Calculated properties

* K3IrH6 (Fm-3m): DFT-HSE06 computed least direct gap 4.63 eV, computed band gap with spin-orbit coupling 4.27 eV, computed least direct gap with spin-orbit coupling 4.28 eV
* SrCaZnBi2 (Cmc2_1): DFT-HSE06 computed least direct gap 0.42 eV, computed band gap with spin-orbit coupling 0.00 eV
* Na3DyY2S6 (C2/m): DFT-HSE06 (remark: 4f levels left out) computed least direct gap 3.61 eV
* Na2BiCrF8 (Cmmm): DFT-HSE06 computed least direct gap 4.68 eV, computed band gap with spin-orbit coupling 4.20 eV
* TlInAl2Br8 (R-3): DFT-HSE06 computed least direct gap 4.45 eV, computed band gap with spin-orbit coupling 4.00 eV, computed least direct gap with spin-orbit coupling 4.00 eV
* RbKAs2O6 (C2/c): DFT-HSE06 computed least direct gap 5.38 eV, computed band gap with spin-orbit coupling 5.31 eV
* Mg3CrN4 (Pmn2_1): DFT-HSE06 computed least direct gap 3.06 eV, computed band gap with spin-orbit coupling 2.91 eV
* HgInSeI (P3m1): DFT-HSE06 computed least direct gap 1.36 eV, computed band gap with spin-orbit coupling 1.23 eV, computed least direct gap with spin-orbit coupling 1.23 eV
* K3CeAc2O6 (C2/m): r2SCAN+U computed least direct gap 1.26 eV, computed band gap with spin-orbit coupling 1.22 eV
* YClF2 (Cmcm): DFT-HSE06 computed least direct gap 6.68 eV, computed band gap with spin-orbit coupling 6.54 eV
* inverse trirutile Cr2MoO6: DFT-HSE06 computed least direct gap 2.32 eV
* KPuSn2Br8 (P2/m): DFT-HSE06 computed least direct gap 2.78 eV